Calculated properties

crystal & case & functional & remark & result \\
\hline
unsupported 6-cation-layer HfO2 (100) slab cleaved from the antipolar Pbca phase & indexed with a = 10.0 Å, b = 5.2 Å, c = 5.0 Å, clean slab biaxially strained by -1.5% & r²SCAN+rVV10 & not checked against measurements; the k-mesh can miss a band edge & E_vac − E_CBM(bulk) at the surface with the higher vacuum level 3.26 eV; electron affinity from the bulk CBM at the surface with the lower vacuum level 2.91 eV \\
a free-standing (001) film of 6 cation layers cut from monoclinic (P21/c) Hf0.5Zr0.5O2 & Hf and Zr in alternate planes, with 2 × (O replaced by 2 F) on each face per 27 Å² cell & r²SCAN+rVV10 & not checked against measurements; the k-mesh can miss a band edge & mean electron affinity χ of the two faces, referenced to the bulk conduction band minimum 5.10 eV \\